According to B3LYP-D4/C-PCM with no outer waters, aqueous-phase [Rh(CH3N5)(OH)(H2O)4]2+ (octahedral, singlet, ligand bound by 1 ring N, protonated at ring N; ligand, in any protonation state: 5-aminotetrazolate) has a bond length from Rh to the ligand's ring N of 2.003 Å, a bond length from Rh to hydroxide of 1.980 Å, a shortest bond length from Rh to water of 2.052 Å and a longest bond length from Rh to water of 2.121 Å.